[HSE06+D3(BJ)] GaAlNP (P3m1), (11-20) surface, 5.2 Å film: computed band-gap energy = 1.97 eV
[HSEsol] Cs2SnCl2At2 (I4/mmm, #139): computed band-gap energy = 2.03 eV
[HSE06 hybrid DFT] Ti4SiC2S (11-20) surface (P-6m2, #187), t_film = 6.2 Å: computed band-gap energy = 0.00 eV
[GGA-PBEsol] Sr2RhGa6, film, in (10-10) orientation,, ~10 Å thick, indexed on the ordered crystal's axes, outermost Ga replaced by Sn: computed band-gap energy = 0.00 eV
[HSE06 hybrid DFT] Ba2Sr2HfSnS8 (Pm): computed band-gap energy = 3.49 eV
[PBEsol+SOC] MgEr2 (I4/mmm), (001) surface, 6.6 Å film: computed band-gap energy = 0.00 eV
[HSE06 hybrid DFT] TaH2 (111) surface (Fm-3m, #225), t_film = 10.4 Å: computed band-gap energy = 0.00 eV
[PBEsol+DMFT] NaFeGe2O6 pyroxene (001) surface, t_film = 10.5 Å (remark: not the ground state): computed band-gap energy = 3.40 eV